Relaxed structures from a DFT study of a free-standing (100) film of 7 cation layers cut from tetragonal (P42/nmc) Hf0.5Zr0.5O2; indexed on a 3.6 × 3.6 × 5.2 Å cell, Hf and Zr in alternate planes, bare

They can include metastable forms, forms that only their symmetry keeps from distorting, and reference structures, such as a clean host or a free molecule. Many lattices were held, and may come from another functional. Learned potentials proposed many of the starting structures, and made any amorphous part.

A film (7 Hf, 28 O and 7 Zr atoms), relaxed in r2SCAN+rVV10:
42
Lattice="5.1805 0 0 0 7.1601 0 0 0 26" pbc="T T F"
O 3.287 5.294 7.01
O 1.061 1.452 7.325
O 3.517 1.816 7.639
Zr 2.445 3.667 7.725
O 1.007 5.419 7.778
Hf 2.35 7.07 7.769
Hf 5.037 1.694 8.967
O 3.806 6.904 9.237
O 1.113 3.322 9.335
O 3.705 3.83 9.353
O 1.24 0.162 9.55
Zr 0.086 5.309 9.519
O 4.142 1.724 10.917
O 1.553 5.255 10.983
Zr 2.737 0.055 11.199
Hf 2.741 3.525 11.25
O 4.084 5.428 11.4
O 1.666 1.839 11.532
O 3.946 3.355 12.939
O 1.396 6.957 12.92
Zr 0.188 1.796 12.998
Hf 0.154 5.377 12.999
O 3.947 0.237 13.06
O 1.396 3.796 13.078
O 1.665 1.754 14.466
O 4.084 5.325 14.598
Hf 2.741 0.069 14.749
Zr 2.738 3.538 14.799
O 1.553 5.499 15.015
O 4.14 1.867 15.083
O 1.242 3.431 16.449
Zr 0.087 5.444 16.479
O 3.703 6.919 16.646
O 1.113 0.272 16.663
O 3.809 3.848 16.761
Hf 5.038 1.9 17.032
Hf 2.352 3.682 18.229
O 1.01 5.335 18.22
Zr 2.447 7.084 18.274
O 3.518 1.775 18.36
O 1.062 2.145 18.674
O 3.289 5.458 18.99

A film (7 Hf, 28 O and 7 Zr atoms), relaxed in r2SCAN+rVV10:
42
Lattice="5.1805 0 0 0 7.1601 0 0 0 26.2" pbc="T T F"
O 3.332 5.243 7.015
O 0.94 1.05 7.264
O 3.416 1.787 7.764
Zr 2.443 3.673 7.789
Hf 2.381 6.941 7.805
O 1.052 5.366 7.875
Hf 5.074 1.466 8.911
O 0.837 3.221 9.07
O 3.895 6.825 9.272
O 3.444 3.984 9.505
Zr 0.037 5.16 9.585
O 1.357 0.045 9.673
O 4.15 1.754 10.9
Zr 2.886 0.15 11.192
O 1.268 4.897 11.157
Hf 2.864 3.579 11.484
O 3.974 5.476 11.549
O 1.698 1.93 11.555
O 1.628 6.915 12.836
O 4.204 3.337 13.046
Zr 0.39 1.795 13.083
Hf 0.259 5.375 13.1
O 4.202 0.255 13.152
O 1.63 3.835 13.351
O 1.681 1.661 14.628
O 3.967 5.275 14.645
Hf 2.857 0.017 14.712
Zr 2.874 3.439 15.004
O 1.262 5.852 15.035
O 4.124 1.831 15.307
O 1.347 3.542 16.521
Zr 0.027 5.592 16.608
O 3.431 6.761 16.692
O 3.886 3.927 16.924
O 0.828 0.37 17.122
Hf 5.062 2.125 17.285
O 1.041 5.384 18.317
O 3.406 1.802 18.434
Hf 2.371 3.809 18.39
Zr 2.432 7.077 18.407
O 0.931 2.54 18.932
O 3.318 5.506 19.185

A film (7 Hf, 28 O and 7 Zr atoms), relaxed in r2SCAN+rVV10:
42
Lattice="5.1805 0 0 0 7.1601 0 0 0 25.9" pbc="T T F"
O 3.322 5.357 6.99
O 1.111 1.61 7.307
O 3.556 1.84 7.541
Zr 2.453 3.708 7.656
O 1.027 5.445 7.689
Hf 2.362 7.124 7.716
Hf 5.042 1.774 8.903
O 3.775 7.001 9.209
O 1.165 3.408 9.333
O 3.764 3.795 9.255
O 1.186 0.173 9.451
Zr 0.126 5.371 9.48
O 4.316 1.809 10.953
O 1.654 5.337 10.967
Hf 2.743 3.595 11.125
Zr 2.714 0 11.153
O 4.22 5.426 11.252
O 1.844 1.828 11.415
Zr 0.115 1.79 12.762
O 1.132 7.137 12.847
O 3.744 3.649 12.902
O 3.75 0.005 12.961
O 1.128 3.606 12.957
Hf 0.065 5.376 13.104
O 1.753 5.413 14.482
O 4.162 1.847 14.577
Hf 2.7 0.008 14.709
Zr 2.672 3.594 14.679
O 1.582 1.754 14.804
O 4.239 5.386 14.894
Hf 0.086 1.797 16.323
O 1.136 3.709 16.382
O 1.113 7.029 16.501
O 3.708 0.278 16.592
O 3.725 3.369 16.638
Zr 4.999 5.356 16.948
O 0.966 1.854 18.137
Hf 2.31 3.517 18.125
Zr 2.399 0.161 18.184
O 3.49 5.424 18.277
O 1.061 5.17 18.534
O 3.244 1.789 18.91

A film (7 Hf, 28 O and 7 Zr atoms), relaxed in r2SCAN+rVV10:
42
Lattice="5.1805 0 0 0 7.1601 0 0 0 26.2" pbc="T T F"
O 3.217 1.905 6.98
O 0.86 6.098 7.283
O 3.324 5.374 7.748
Hf 2.302 0.227 7.814
Zr 2.371 3.47 7.806
O 0.966 1.797 7.911
Zr 4.982 5.661 8.916
O 0.812 3.921 9.151
O 3.826 0.369 9.268
O 3.431 3.174 9.495
Hf 5.168 1.987 9.64
O 1.275 7.125 9.695
O 3.958 5.416 10.86
O 1.29 2.215 11.175
Zr 2.783 7.042 11.196
O 3.96 1.699 11.55
Hf 2.816 3.646 11.482
O 1.565 5.245 11.629
O 1.657 0.238 12.927
O 4.181 3.856 13.031
Zr 0.267 1.782 13.099
O 4.237 6.916 13.178
Hf 0.387 5.36 13.256
O 1.613 3.359 13.397
Hf 2.908 0.003 14.749
O 4.038 1.9 14.697
O 1.753 5.507 14.723
Zr 2.908 3.703 15.025
O 1.364 1.357 15.1
O 4.233 5.29 15.262
Hf 0.099 1.609 16.633
O 1.384 3.604 16.559
O 3.555 0.374 16.73
O 3.927 3.234 16.952
O 0.917 6.837 17.131
Zr 5.111 5.088 17.316
Zr 2.497 0.111 18.433
O 1.089 1.789 18.359
Hf 2.419 3.363 18.418
O 3.444 5.366 18.478
O 0.979 4.654 18.952
O 3.371 1.68 19.22
